Simulation summary

inverse spinel Mg2TiO4 (space group Imma) was studied in PET-MAD-S 1.6 (machine-learned potential), where its volume equals 10.7 Å³ per atom.
Within PET-OMat-S+D3(BJ) (machine-learned potential), orthorhombic Cd2 In2 S8 Zn3 (space group F222) (-1.2% (001) biaxial strain) is found to have a lowest optical phonon at the zone centre (negative if imaginary) of 39.98 cm⁻¹.
Within AM05, hexagonal Mo1 N1 (space group P6_3/mmc) ([0001] axis strained by +1.5%, remaining dimensions unchanged) is found to have a density of states within about 0.2 eV of the Fermi level of 0.383 states/eV per atom, an energy relative to the unstrained cell of 5.384 meV/atom and a uniaxial stress, positive in tension of 12.03 GPa.
Within MACE-MPA-0 (machine-learned potential), Sr2CaI6 (space group P-62m) (remark: doubtful: the cell and its end members may not have kept one structure) is found to have an energy of mixing from SrI2 and CaI2 in the P-62m structure of -5.094 meV/atom.
rhombohedral Ag1 Cs1 F6 (space group R-3m) (at 1.5 GPa) was studied in DFT-LDA, where its calculated smallest direct gap equals 1.504 eV.
TiAlCu2 (space group P4/nmm) was studied in optPBE-vdW, where its energy of formation equals -0.20 eV per atom.
Within r²SCAN, tetragonal Al2 N1 P1 (space group P-4m2) is found to have an energy of formation of -0.92 eV per atom.
Within r²SCAN, trigonal Be2 Cd2 S3 Se1 (space group P3m1) is found to have a lowest optical phonon at the zone centre (negative if imaginary) of 37.66 cm⁻¹, a mean lattice thermal conductivity at 300 K of 4.528 W/(m K), a lattice thermal conductivity across the c axis at 300 K of 4.604 W/(m K), a lattice thermal conductivity along the c axis at 300 K of 4.376 W/(m K) and a mean lattice thermal conductivity at 300 K with a single isotope of each element of 4.622 W/(m K).